{"formula": "ordered Hf0.5Ti2.5Fe2", "sg": "No. 123", "xc": "r2SCAN", "unscreened plasma energy of free electrons [eV]": 3.12, "least unscreened plasma energy over polarisations [eV]": 2.05, "lowest plasmon [eV]": 10.03, "sunlight absorbed by an opaque piece [%]": 43, "daylight through a 10 nm film [%]": 14, "width of hyperbolic range [eV]": 0.00}